Simulation summary

| crystal | space group | system | theory | remark | result |
|---|---|---|---|---|---|
| cubic BN | F-43m | Ag hopping between interstitial positions, zinc-blende, q = 0, unpaired electrons: 1 | HSE06 | - | three-dimensional migration energy 2.79 eV |
| Si2N2O | - | Ar migration by the interstitial mechanism, orthorhombic, charge 0 | RPA+ on HSE06's orbitals | this method missed its lab check | migration barrier along [0 0 1] 0.80 eV |